r2SCAN on r2SCAN+rVV10 geometries predicts that a C atom (in C5H13O2Si; bonded to 2 H, C and Si) of the adsorbed product of the step O-H* + Si(nPr)(OMe)3 → O-Si(nPr)(OMe)2* + MeOH on SiO2(101) (α-cristobalite, single SiOH: 4.9 nm⁻²) (adsorption density 0.61 nm⁻²) (remark: the product may have lower forms) has a ground-state QTAIM charge of C of -0.69 e, a Q_Bader of C (final state, incl. core-hole charge) of -1.37 e and a number of electrons gained by the adsorbate on core-hole formation from Bader analysis, which overestimates the charge transfer of 0.09.